Simulation summary

At the r²SCAN level, a neutral vacancy on the oxygen sublattice (next to 2 Ir and 1 Ru) in Ir3RuO8 (space group R-3) (24-atom simulation cell, with respect to the elemental phases) shows a formation energy of 3.93 eV.

At the PET-OMat-S (machine-learned potential) level, a neutral vacancy on the strontium sublattice in Sn2NiSrGe (space group I4mm) (25-atom simulation cell, with respect to the elemental phases) shows a formation energy of 2.64 eV.

According to PBEsol, a neutral Mg vacancy (12-fold site) in Mg8LaZn4 (space group I4/mmm) (52-atom cell, from the pure elements) (remark: doubtful) has a formation energy of 1.28 eV.

According to LDA, a neutral vacancy on the sulfur sublattice (site 3 of 6) in HgCd2Mg3S6 (space group Cm) (36-atom simulation cell, with respect to the elemental phases) (remark: doubtful: it includes the strain energy of another functional's geometry) has a formation energy of 3.77 eV.

At the r2SCAN+SOC level, a neutral vacancy on the copper sublattice in CuNiZr4 (space group P4/mcc) (24-atom simulation cell, with respect to the elemental phases) (remark: doubtful: it includes the strain energy of another functional's geometry) shows a formation energy of 1.22 eV.

At the r²SCAN level, a neutral H interstitial in SnClBr (space group Pnma) (24-atom cell, from the pure elements) (remark: doubtful: it includes the strain energy of another functional's geometry) shows a formation energy of 2.59 eV.

At the HSE06 level, neutral mercury on the cadmium site in HgCd2S2Se (space group I-4m2) (30-atom simulation cell, with respect to the elemental phases) (remark: doubtful: it includes the strain energy of another functional's geometry) shows a formation energy of 0.99 eV.

At the PET-OMat-S (machine-learned potential) level, a neutral vacancy on the scandium sublattice (next to 6 Se) in ScSbSe2Te (space group P1) (30-atom simulation cell, with respect to the elemental phases) (remark: doubtful: it includes the strain energy of another functional's geometry) shows a formation energy of 4.66 eV.

According to MACE-MPA-0 (machine-learned potential), neutral rhodium on the magnesium site in GaRhMg2 (space group P6_3/mmc) (32-atom simulation cell, with respect to the elemental phases) has a formation energy of -0.34 eV.

According to r²SCAN, neutral carbon on the aluminum site in Al2WTa5C4 (space group P-3m1) (48-atom simulation cell, with respect to the elemental phases) has a formation energy of 3.92 eV.

At the HSE06 level, a neutral vacancy on the nickel sublattice in Ni2W (space group Immm) (27-atom supercell, Ni-rich conditions) (remark: doubtful: it includes the strain energy of another functional's geometry) shows a formation energy of 2.39 eV.

At the PBEsol level, a neutral Zr vacancy in ZrV4Mo (space group F-43m) (24-atom cell, from the pure elements) shows a formation energy of 5.36 eV.

According to HSE06, a neutral vacancy on the lanthanum sublattice in MoLa2O6 (space group P2_1/c) (36-atom simulation cell, with respect to the elemental phases) has a formation energy of 12.31 eV.

At the MACE-MPA-0 (machine-learned potential) level, a neutral Rh-on-La antisite in La2Rh3Co2B4 (space group Fmmm) (33-atom cell, from the pure elements) shows a formation energy of 1.95 eV.

At the PBEsol level, neutral zinc on the gallium site (4-fold site) in Ga5ZnO8 (space group I-4m2) (28-atom simulation cell, with respect to the elemental phases) shows a formation energy of -1.29 eV.

According to HSE06, a neutral vacancy on the phosphorus sublattice in ZrYPSe (space group R3m) (28-atom simulation cell, with respect to the elemental phases) (remark: doubtful: it includes the strain energy of another functional's geometry) has a formation energy of 4.52 eV.

At the HSE06 level, a neutral vacancy on the ruthenium sublattice in Al4PtCoRu2 (space group Cmmm) (32-atom simulation cell, with respect to the elemental phases) (remark: doubtful: it includes the strain energy of another functional's geometry) shows a formation energy of 2.57 eV.

At the PET-OMAD-S (machine-learned potential) level, a neutral vacancy on the hafnium sublattice (site 2 of 4) in ZrHf4Se5Te5 (space group P3m1) (45-atom simulation cell, with respect to the elemental phases) (remark: doubtful: it includes the strain energy of another functional's geometry) shows a formation energy of 4.56 eV.

At the r²SCAN level, a neutral Pt-on-Si antisite in PtSiSb (space group Pbca) (24-atom cell, from the pure elements) shows a formation energy of 1.89 eV.

According to PET-OMat-S (machine-learned potential), a neutral vacancy on the tin sublattice (next to 6 Sn and 6 Ti) in TiNbCSn (space group P-6m2) (32-atom simulation cell, with respect to the elemental phases) has a formation energy of 1.74 eV.

At the rev-vdW-DF2 level, a neutral Se vacancy (site 1 of 4) in Ta2MoSe4Te2 (space group P3m1) (36-atom cell, from the pure elements) (remark: doubtful: it includes the strain energy of another functional's geometry) shows a formation energy of 2.61 eV.

At the r2SCAN+SOC level, a neutral vacancy on the tantalum sublattice (site 1 of 2) in Ta4ZrC5 (space group I4/mmm) (50-atom simulation cell, with respect to the elemental phases) shows a formation energy of 4.20 eV.

According to MACE-MPA-0 (machine-learned potential), a neutral vacancy on the selenium sublattice (next to 4 Pb and 2 Sn) in SnPb2S2Se (space group Pm) (24-atom simulation cell, with respect to the elemental phases) has a formation energy of 1.97 eV.

According to HSE06, neutral silicon on the cobalt site (next to 1 Al and 7 Si) in AlCo3Si5 (space group P-1) (36-atom simulation cell, with respect to the elemental phases) (remark: doubtful: it includes the strain energy of another functional's geometry) has a formation energy of 0.67 eV.